Simulation summary

thermal atomic layer deposition of ruthenium on the Ru(0001) surface using Ru(acac)2(CO)2 followed by O2 and then CH3OH, doses: 10 Pa for 2 s then 100 Pa for 10 s then 100 Pa for 10 s, with 5 s purges, acac: acetylacetonate by a mean-field microkinetic model on optB88-vdW//rev-vdW-DF2 (worse than guessing on published processes) (remark: this model missed its lab check; the model has no sink for the precursor's carbon, so any that stays limits growth; no sign that the precursor is stable) => atomic layer deposition window, upper temperature (scanned 50–400 °C) 400 °C
thermal rhodium ALD on Rh(211) with CpRh(η4-butadiene) pulsed first and H2 second, doses: 10 Pa for 2 s then 100 Pa for 10 s, with 5 s purges by a mean-field microkinetic model on rev-vdW-DF2 (worse than guessing on published processes) (remark: this model missed its lab check; every site acts as a step edge in the model; the precursor already loosens a ligand as it lands; the model has no sink for the precursor's carbon, so any that stays limits growth; no sign that the precursor is stable; the precursor may go on decomposing, so the real window may end far lower; the film may be impure) => atomic layer deposition window, upper temperature (scanned 50–400 °C) 400 °C